formula  case  theory  remark  Bader charge on Cu in the ground state [e]  final-state Bader charge of Cu, including the core-hole charge [e]
bare Cu(111)  surface Cu atom (bonded to H and 9 Cu, and to Si of the adsorbate; 0.1 Å above the adsorbate-free surface's top heavy atom) beside the adsorbed product of the step SiH3(NiPr2) → SiH3* + NiPr2*, coverage 1.14 per nm²  r2SCAN on r2SCAN+rVV10 geometries  the product may have lower forms  0.06  0.57